crystal; symmetry; case; theory; result
C6H14N8NiO2; P2_1/c; at 2 GPa; mTASK; m_e* 1.90 mₑ
MgTiHgGa; Pmmm; -; GGA-PBEsol; B_0 93 GPa
V3WCN2; Imm2; -; BEEF-vdW; density of states within about 0.2 eV of the Fermi energy 0.598 states/eV per atom
W5MoN6; P3m1; -1% biaxial strain in the (0001) plane; r²SCAN; lattice strain Δd/d_0 of the (0001) planes 0.691 %
AlInGa2PSb3; P1; P1 order with 83% unlike pairs; PET-MAD-S 1.6 (machine-learned potential); B_0 51 GPa
CrWMo2C2N2; P-3m1; -; r²SCAN; formation energy from the elements -0.27 eV atom⁻¹
NbSn2PtTe7Se; Pm; -1.5% uniaxial strain along [001]; HSE; density of states within about 0.4 eV of the Fermi energy 0.336 states/eV per atom
PdIn5; P4/mmm; -1.5% uniaxial strain along [110]; DFT-LDA; calculated band gap E_g 0.00 eV
Na2NiCrF7; Imma; -1.5% biaxial strain in the (001) plane, other dimensions held; r²SCAN; "avg. NN distance r_NN 1.981 Å; smallest first-neighbour distance of chromium 1.898 Å; longest Cr bond length in the first coordination shell 1.928 Å"
Ga2Si2S7; C2/m; -; GGA-PBEsol; "polycrystalline transverse sound velocity 2.208 km/s; Debye temperature (elastic) 267.9 K"
TaRhCoPt; Pmmm; -1% uniaxial strain along [001]; GGA-PBEsol; mean atomic volume 13.7 Å^3/atom
ordered Mg0.5Hg0.5Se; C2/m; -; LAK; density of states within about 0.2 eV of the Fermi energy 0.233 states/eV per atom